Computed values

A Ga atom (with a share of the trapped electrons; neighbours O at 1.92, 1.93 and 2.00 Å; H at 1.96 Å; nearest metal Ga at 2.49 Å; 1.47 Å from the defect) at an O vacancy holding one H (charge -1; as H on metal; the missing O was bonded to 2 Ga and 1 Zn; nearest metals Ga at 1.5 Å, Ga at 1.5 Å, Zn at 2.0 Å, Zn at 3.8 Å and In at 3.8 Å) in InGaZnO4 in the amorphous state was studied in r2SCAN ΔSCF (remark: not checked against measurements; a learned potential made the glass; metals trap two of the electrons, and in HSE06 such forms are almost never as stable as charge +1; without the cell's charged background, about 0.2 eV higher per unit of positive charge), where its Ga 2p XPS binding energy shift vs. the mean over Ga atoms in the defect-free film equals -0.34 eV.

Within r2SCAN+rVV10//rev-vdW-DF2, I elimination from adsorbed cyclo[CH(SiI3)CHCHCHCH] to cyclo[CH(SiI2)CHCHCHCH]* and I* on the ZrSi2(021) surface terminated by Si (axes c < a < b) (remark: not checked against measurements) is found to have a reaction energy at infinite separation of the adsorbed species of -1.03 eV.

An N atom (bonded to 3 Si at 1.72 to 1.76 Å; 2.7 Å from the defect's centre; 0.3 Å into the amorphous SiO2 from the interface) at a regular Si-Si bond with added NH (charge 0; 0.8 Å into the Si from the interface) in a stack of nitrided SiO2 film on the Si(001) substrate was studied in PBEsol ΔSCF on HSE06 geometries (remark: atoms' shifts narrowly missed their lab check; one small model of the interface), where its N 1s BE (vs. Si VBM, calibrated to one measured peak) equals 397.54 eV.

a freestanding Hf0.5Zr0.5O2 membrane with (001) faces and 6 cation layers, derived from the monoclinic P21/c polymorph (Hf/Zr in alternate layers, double-sided adsorption, 4 H2O per side, cell area 27 Å²) was studied in one-shot HSE06 on r2SCAN+rVV10 orbitals and geometries (remark: not checked against measurements; some molecules are loosely bound and turn easily; sensitive to the arrangement of H), where its change in ionization potential relative to the bare film (from the bulk VBM, averaged over both surfaces) equals -0.90 eV.

The reaction GaCl3(THF)* + 3 H* (on O) → Ga vacancy holding 3 H + GaCl3(THF)(g) at a top Ga atom (originally bonded to 3 O) on bare beta-Ga2O3(010) (1.37 nm^2 surface supercell) was studied in RPBE//r2SCAN+rVV10 (remark: not checked against measurements; a state may be metastable; the surface is metastable, as it has a lower form), where its desorption energy (E_des) of the etch product equals 0.76 eV.

Within ωB97M-V/SMD//B3LYP-D4, the aqueous cleavage of the Si-O bond of Si(CH3)3-OH (a cluster model of a low-k organosilicate) by water (helped by H3PO4) (3 further explicit waters, etchant at 1 mol/L, associative path) (remark: this method missed its lab check; in ωB97M-V/SMD it lies below a neighboring minimum, so is no barrier from that side) is found to have a relative Gibbs energy of TS2 (Si-O cleavage and H transfer, 25 °C, separated reactants = 0) of 75.9 kJ/mol.

Within transition-state theory on RPBE//r2SCAN+rVV10, the etch step *Ga + *AsH + HF(g) + NH3(g) → *Ga-F + *AsH-H + NH3(g) (HF splitting its H-F bond over Ga and AsH, with NH3 as the proton's relay) on GaAs (110) slab with every top Ga bonded to one OH and every top As to one H (1.35 nm^2 surface supercell) (remark: not checked against measurements; the products lie above the transition state; the surface is metastable, as it has a lower form; this method's largest rise lies between other states) is found to have a log10(k/s⁻¹) from an intermediate at 25 °C of -9.9, a log10(k/s⁻¹) from an intermediate at 250 °C of 0.8 and a log10(k/s⁻¹) from an intermediate at 600 °C of 6.7.

Within r2SCAN on HSE06 geometries, a defect pair of fluorine on the oxygen site and gallium on the zirconium site (F_{O}–Ga_{Zr}) in monoclinic zirconium dioxide (charge -1, spin 1/2, on the O site with 3 Zr at a mean 2.09 Å, about C1 symmetry, nucleus: O with 3 Zr at 2.10 to 2.20 Å and 1 Ga at 2.27 Å, 2.27 Å from the atom with the most spin) (remark: this charge is never the stable one) is found to have a Voronoi spin population of the atom of 0.059 electrons.

Within LC-ωPBE-D3(BJ)/SMD//B3LYP-D4, the aqueous cleavage of the Si-H bond of Si(OSiH3)(SiH3)2-H (a cluster model of silicon's native oxide) by OH⁻ with N(CH3)4⁺ (3 further explicit waters, etchant at 1 mol/L, its parts already together, associative path) (remark: this method missed its lab check; no saddle was found, so a constrained structure stands in for it) is found to have a Gibbs free energy of TS2 (Si–H bond cleavage) relative to the separated reactants at 25 °C of 41.9 kJ/mol.

Within DD-r2SCAN, palladium on the gallium site (Pd_{Ga}) in zinc blende gallium phosphide [F-43m, #216] (spin state with total moment 2 μB for defect charge +1 and 3 μB for defect charge 0) (remark: the spin is unsure) is found to have a donor level (+/0) above Ev of 0.20 eV and a donor ionization energy (+/0) of 2.15 eV.

the dissociation of adsorbed AlH2(N(CH3)3) into adsorbed AlH2 and adsorbed N(CH3)3 on Pt(111) was studied in harmonic transition-state theory on rev-vdW-DF2 (remark: this method missed its lab check on barriers; a pose with a barely broken bond is lower; the path may rise further; only an estimate, as no saddle converged; further bonds break past the saddle), where its lg(k_fwd/s⁻¹) at 200 °C equals 9.4, its lg(k_fwd/s⁻¹) at 300 °C equals 9.9 and its lg(k_fwd/s⁻¹) at 400 °C equals 10.3.

A defect pair of beryllium on the silicon site and gallium on the silicon site (Be_{Si}–Ga_{Si}) in 4H-silicon carbide (lowest-energy configuration for each charge state) was studied in HSEsol (remark: the spin is unsure; not checked against measurements), where its acceptor ionization energy (0/-) equals 0.36 eV, its pressure dependence of the (0/-1) level above EV, d(ET − EV)/dP equals 1 meV/GPa and its pressure dependence of the (0/-1) level depth below EC, d(EC − ET)/dP equals 1 meV/GPa.

F on O's site next to a vacancy of O in ZrSiO4 [I41/amd] (charge -2, spin 1/2, about Cs symmetry, nucleus: Si with 2 O at 1.73 Å and 1 Zr at 2.52 Å, 2.52 Å from the atom with the most spin) was studied in HSE06 hybrid DFT (remark: the isotropic part lacks core polarization), where its ²⁹Si A-tensor principal component of least magnitude equals 55.2 MHz, its ²⁹Si hyperfine parameter A2 (principal values ordered by magnitude) equals 88.1 MHz and its silicon-29 hyperfine interaction along the principal axis of strongest coupling equals 104 MHz.

Within r2SCAN+rVV10 on rev-vdW-DF2 geometries, an ordered monolayer of the alkyne C20H38 (R-C≡CH → RCC* + ½ H2, R = octadecyl) on bare Co(0001) (5.44 molecules per nm², 2 per cell) (remark: not checked against measurements; uncertain by about 0.2 μB) is found to have a coating-induced spin moment change of the ferromagnetic slab of -0.5 μB per molecule.

The reaction Y-O-H* + Zr(NMe2)4 → Y-O-Zr(NMe2)3* + HNMe2 (next cycle's ligand exchange; following O-H* + YCp3 → O-Y(C5H5)2* + CpH and then O-Y(C5H5)2* + H2O → O-Y(C5H5)(OH)* + CpH and then O-Y(C5H5)(OH)* + H2O → O-Y(OH)2* + CpH; the grafted Y is bonded to three O and one OH of the surface) on α-cristobalite SiO2(101) with 4.9 single silanols per nm² (1.63 nm² cell) was studied in rev-vdW-DF2//r2SCAN+rVV10 (remark: r2SCAN+rVV10 missed its lab check on barriers; a barrierless path may exist; a lower path may exist; a surface group had already gained or lost an atom, unlike in the equation; the starting fragment isn't quite the equation's), where its reaction barrier with respect to the adsorbed initial state equals 0.43 eV, its barrier height measured from the separated reactants equals -1.35 eV, its ΔE‡_rev (adsorbed products → TS) equals 0.84 eV and its overall barrier Eb (biggest climb from any state to a downstream state, up to and including desorption) equals 0.87 eV.

Si-site B complexed with H in the vicinity of the Si(001)–Si4O5N2 interface (1.1 Å on the silicon side of interface no. 1) was studied in r2SCAN meta-GGA (remark: one site in one model; not checked against measurements), where its energy of passivation with H2 molecules as the source or sink of atoms (EF midway between the Si VBM and CBM, negative if exothermic) equals -1.00 eV.